{"formula": "C-type yttrium sesquioxide", "case": "H at an interstitial site adjacent to H at an interstitial site (H_i–H_i), charge +1, spin 1/2, about C1 symmetry, nucleus: O with 4 Y at 2.26 to 2.32 Å and 1 H at 2.43 Å, 2.43 Å from the atom with the most spin", "xc": "DFT-HSE06", "remark": "this charge is never the stable one", "net p spin on the atom (in its PAW sphere) [electrons]": 0.060}
{"formula": "formation of the [Zr(C2O4)2(OH)(H2O)3]⁻ anion by H⁺ release from aqueous [Zr(C2O4)2(H2O)4]", "case": "ligand, in any protonation state: oxalate", "xc": "ωB97M-V/C-PCM//B3LYP-D4 with no outer waters and a literature proton hydration energy", "remark": "the same calculation in ωB97M-V/SMD missed its lab check", "pKa at 25 °C": -3.6}
{"formula": "Bi_6 cluster on the bare buckled-dimer Si(100) surface in its p(2×2) cell", "case": "unreacted adsorbed state", "xc": "DFT-PBEsol", "remark": "the same calculation in r2SCAN+rVV10 missed its lab check", "energy of the heaped or upright form less the flat-lying form [eV]": 0.70}
{"formula": "zinc-blende ZnTe", "case": "Bi on the Zn site (Bi_Zn), ground-state structure at each charge state q", "xc": "DD-r2SCAN", "remark": "not checked against measurements", "transition level above valence band (+1/0) [eV]": 1.58, "pressure coefficient of the transition level's height above the valence band (+1/0) [meV/GPa]": -25, "pressure coefficient of the transition level's depth below the conduction band (+1/0) [meV/GPa]": 130}
{"formula": "CH2CHCH(a) → CHCHCH(a) + H(a) on the Al-terminated (100) face of NiAl", "xc": "RPBE//rev-vdW-DF2", "activation barrier from the adsorbed reactant [eV]": 0.88}
{"formula": "amorphous HfO2 with 6.7 OH per nm²", "case": "surface O atom (bonded to 3 Hf, and to Si of the adsorbate; 2.5 Å below the adsorbate-free surface's top heavy atom) beside intact adsorbed SiH2, coverage 0.84 per nm²", "xc": "r2SCAN+rVV10", "remark": "one small patch, and a learned potential made the glass; at best metastable, as a reacted form is lower; a bond of the surface opens", "shortest bond length O-Hf [Å]": 2.07, "longest bond length O-Hf [Å]": 2.32, "bond length O-Si (to the adsorbate) [Å]": 1.86}
{"formula": "non-crystalline HfSiO4", "case": "reaction Hf-O + H2S → Hf-SH + H-O of one molecule with one Hf-O bond, scission of one 1.97 Å bond chosen for its low-energy product, with 6 O around the attacked hafnium and 2 Hf subtending 107° at the leaving oxygen", "xc": "r2SCAN+rVV10", "remark": "this method missed its lab check on reaction energies; a learned potential made the glass; other bonds change too; the search is unsure in glasses with a metal; the attacked bond doesn't fully break", "reaction energy (from the free gas and the empty glass, negative if favourable) [eV]": -1.15}
{"formula": "TiN(111) with a full monolayer of NH in the next-layer N positions", "case": "reaction N-H* + Ti(OiPr)4 → N-Ti(OiPr)3* + iPrOH (first ligand exchange), A = 0.93 nm² per surface cell", "xc": "rev-vdW-DF2//r2SCAN+rVV10", "remark": "r2SCAN+rVV10 missed its lab check on barriers; a higher saddle may lie on the way; the path ends above the lowest product, and the step's own rise may be far lower", "overall barrier (largest rise from any state to a later one, desorption included) [eV]": 1.03}